## Ti₅ZnSb₃ in P6₃/mcm, No. 193
r²SCAN+rVV10 results
density: 7.06 g/cm³
energy above competing phases: -55 meV/atom
cohesive energy: 4.46 eV/atom
states at Fermi level: 0.45 per eV per atom

## Mo₂OS₃ in R3m, No. 160
r2SCAN meta-GGA results
magnetic moment: 0.00 μB per atom

## RbSc₁₃Ti₆S₃₂ in P2/m, No. 10
DFT (PBEsol) results
formation energy: -1.72 eV per atom

## AuBe5-type HfNi₅
r2SCAN meta-GGA results
largest atomic moment: 0.64 μB
magnetisation: 0.24 T
size of the spin polarisation at Fermi level: 59 %
lead of parallel spins over the best other order: 55 meV per magnetic atom

## Ti₃Re₂AuHg (0 1 0) surface in Cmmm, No. 65
PET-MAD, on structures that it relaxed and DFT didn't results
remark: on (010), next to Au
energy of H2's fragments side by side by a learned potential, which relaxed the structures: 0.22 eV

## Ag₃Ta₄O₁₂ in Im-3, No. 204
r2SCAN meta-GGA results
remark: the magnetic order is undecided
largest atomic moment: 0.18 μB
magnetisation: 0.05 T
size of the spin polarisation at Fermi level: 100 %
lead of parallel spins over the best other order: 2 meV per magnetic atom

## Co₃Bi₂S₂ in I2₁3, No. 199
r²SCAN+rVV10 results
density: 8.95 g/cm³
cohesive energy: 3.92 eV/atom
states at Fermi level: 0.40 per eV per atom

## Ti12In5C8 in P-6m2
r2SCAN meta-GGA results
bulk modulus: 153 GPa

## Ti₂N₃H₂ in R-3m, No. 166
r²SCAN+D4 results
volume: 8.5 Å³ per atom

## AgAlSnS₄ (1 1 0) surface in I-4, No. 82
r2SCAN meta-GGA results
surface energy: 0.57 J/m²

## KLa₃Hf₄Sb₂Te₂O₂₄ in P-3, No. 147
r2SCAN meta-GGA results
volume: 14.8 Å³ per atom

## K5AgPb3I12 in Pm
r2SCAN meta-GGA results
density: 3.96 g/cm³
energy above competing phases: 22 meV/atom
cohesive energy: 2.61 eV/atom

## Mo₃(P₂O₇)₂ in P1, No. 1
r²SCAN+U results
density: 3.84 g/cm³
energy above competing phases: 70 meV/atom

## Ga₂O₃ (10-10) surface in P6₁, No. 169
r2SCAN meta-GGA results
surface energy: 1.16 J/m²

## TaW₃Ir₄ in Pmm2, No. 25
r2SCAN meta-GGA results
formation energy: -0.36 eV per atom

## GaNb₃O₆ (0001) surface in P6₃/mcm, No. 193
r2SCAN meta-GGA results
work function: 5.35 eV

## AgPd7O12 in P2/m
r2SCAN meta-GGA results
magnetic moment: 0.00 μB per atom

## Sr₅CuIr₄O₁₈ in P1, No. 1
HSE06 hybrid DFT results
calculated least direct gap: 1.99 eV

## FeNi₈Ga₃ in P4/mmm, No. 123
r2SCAN meta-GGA results
formation energy: -0.27 eV per atom

## La₁₀Mg₄Sn₅O₃₀ in P-1, No. 2
r2SCAN meta-GGA results
volume: 13.3 Å³ per atom

## Ni₂PtSi₆ (0 1 0) surface in C2/c, No. 15, no spin
r2SCAN meta-GGA results
surface energy: 1.01 J/m²

## CsLa₂SbTe₂ (0001) surface in P-3m1, No. 164
r²SCAN+rVV10 results
surface energy: 0.43 J/m²

## Pt₂Sc₂O₇ (1 0 -1) surface in C2/c, No. 15
r2SCAN meta-GGA results
surface energy: 1.32 J/m²

## K₂Nb₆P₃S₆ in P-62m, No. 189
r2SCAN meta-GGA results
volume: 19.6 Å³ per atom

## HfPd in Cmcm, No. 63
r2SCAN meta-GGA results
density: 12.80 g/cm³
energy above competing phases: -8 meV/atom
cohesive energy: 5.92 eV/atom
states at Fermi level: 0.57 per eV per atom

## Li23Zr12N23 in R3
r2SCAN meta-GGA results
volume: 10.5 Å³ per atom

## Ni₂GeAs in P-6m2, No. 187
DFT-LDA results
shear modulus: 62 GPa
Young's modulus: 165 GPa

## Ca2PbZrO6 in R-3
r2SCAN meta-GGA results
shear modulus: 55 GPa
Young's modulus: 145 GPa

## Mo₄AgB₄Sb in P222₁, No. 17
r2SCAN meta-GGA results
magnetic moment: 0.00 μB per atom

## Ni₅BeB₂ in I4/mcm, No. 140
r2SCAN meta-GGA results
density: 7.71 g/cm³
energy above competing phases: 47 meV/atom
cohesive energy: 5.22 eV/atom
states at Fermi level: 0.47 per eV per atom

## Mg8AlTe6Se3 in P1
HSEsol results
magnetic moment: 0.00 μB per atom

## HfAl₂Si (1 0 1) surface in I4/mmm, No. 139
r2SCAN meta-GGA results
work function: 4.28 eV